Simulation summary

PBEsol on r2SCAN+rVV10 geometries gives perovskite BaTiO3 with 4 La for Ba and 4 Al for Ti in 8 formula units (one quasi-random cell, stress-free, space group Cc, pseudocubic axes a ≤ b ≤ c) (remark: not checked against measurements) a mean Born effective charge of Ti along a of 6.19 e, a mean Born effective charge of Ti along b of 6.19 e, a mean Born effective charge of Ti along c of 6.21 e, a mean Born effective charge of Al along a of 3.46 e, a mean Born effective charge of Al along b of 3.46 e and a mean Born effective charge of Al along c of 3.43 e.